Simulation summary

PbSn2Cd3As3Sb3 in Cm, monoclinic
functional: vdW-DF3-opt1
remark: doubtful: it includes the strain energy of another functional's geometry
mixing enthalpy with respect to R3m CdSnAsSb and R3m CdPbAsSb: -0.647 meV atom⁻¹